Computed values

| Compound | System | Method | Remark | Net Cu growth per cycle (300 °C) [atoms/nm²] |
|---|---|---|---|---|
| thermal atomic layer deposition of Cu on Cu(111) using [CuI]3, CH₃CH₂I and H₂, pulsed in that order | doses: 10 Pa for 2 s then 100 Pa for 10 s then 100 Pa for 10 s, with 5 s purges | a mean-field microkinetic model on rev-vdW-DF2 (worse than guessing on published processes) | this model missed its lab check; growth may be false or begin too cold, as the functionals may put it too far downhill; self-limited growth | 0.56 |